{"compound": "Zr₅In₃", "space_group": "P6₃/mcm", "system": "neutral Zr vacancy (8-fold site), periodic cell with 32 atoms", "method": "PBEsol", "density of states within about 0.4 eV of the Fermi energy [states/eV per atom]": 1.121}
{"compound": "Pt₄S₂Se₃Te₃", "space_group": "P1", "system": "neutral antisite Te on the Pt sublattice (next to 2 S and 4 Te), periodic cell with 24 atoms", "method": "rVV10", "density of states within about 0.4 eV of the Fermi energy [states/eV per atom]": 0.340}
{"compound": "Y₂Au₄ZnGa₃", "space_group": "C222", "system": "Pd substitutional on Au (site 2 of 3), 1 out of 12", "method": "r2SCAN", "density of states within about 0.4 eV of the Fermi energy [states/eV per atom]": 0.444}
{"compound": "Nb₄MoCN₄", "space_group": "P3m1", "system": "neutral antisite Nb on the Mo sublattice, periodic cell with 40 atoms", "method": "LDA", "density of states within about 0.4 eV of the Fermi energy [states/eV per atom]": 0.214}
{"compound": "Be₁₂Au", "space_group": "I4/mmm", "system": "neutral interstitial H, periodic cell with 52 atoms", "method": "r2SCAN", "density of states within about 0.4 eV of the Fermi energy [states/eV per atom]": 0.213}
{"compound": "SrHf3N4", "space_group": "P63/mmc", "method": "r2SCAN", "density of states within about 0.4 eV of the Fermi energy [states/eV per atom]": 0.239}
{"compound": "TaNbC", "space_group": "P3m1", "system": "vanadium substitutional on Nb, 11.1% V-doped", "method": "HSE06", "density of states within about 0.4 eV of the Fermi energy [states/eV per atom]": 0.199}
{"compound": "Y3Cu4Si4", "space_group": "C2/m", "system": "Lu substituting for Y (12-fold site), 1 in 9", "method": "WC", "density of states within about 0.4 eV of the Fermi energy [states/eV per atom]": 0.247}
{"compound": "Ta₂Te₃", "system": "two-dimensional crystal", "method": "r2SCAN", "remark": "doubtful", "density of states within about 0.4 eV of the Fermi energy [states/eV per atom]": 0.346}
{"compound": "Ca2ZnGa4Al3", "space_group": "P-4m2", "system": "neutral Ga vacancy (site 3 of 3), 30-atom cell", "method": "PBEsol", "density of states within about 0.4 eV of the Fermi energy [states/eV per atom]": 0.288}
{"compound": "RuRh₂Pt", "space_group": "I4/mmm", "system": "Zn substitutional on Pt, 12.5% Zn-doped", "method": "PBEsol", "density of states within about 0.4 eV of the Fermi energy [states/eV per atom]": 1.114}
{"compound": "CV₂", "space_group": "P3̄m1", "system": "Fe substitutional on vanadium, 1 out of 18", "method": "MS-B86bl", "density of states within about 0.4 eV of the Fermi energy [states/eV per atom]": 0.575}
{"compound": "CdSnSeTe", "space_group": "R3m", "system": "neutral Te vacancy, periodic cell with 28 atoms", "method": "optB88-vdW", "density of states within about 0.4 eV of the Fermi energy [states/eV per atom]": 0.244}
{"compound": "Sc₄C₂SSe", "space_group": "P6̄m2", "system": "P substitutional on C, 1 out of 8", "method": "r2SCAN+SOC", "density of states within about 0.4 eV of the Fermi energy [states/eV per atom]": 0.151}
{"compound": "Hf₂PdCu₂", "space_group": "P4/mbm", "method": "r2SCAN+rVV10", "density of states within about 0.4 eV of the Fermi energy [states/eV per atom]": 0.696}
{"compound": "Au₃Cu₂Zn₃", "space_group": "P6̄2m", "method": "MS1", "density of states within about 0.4 eV of the Fermi energy [states/eV per atom]": 0.294}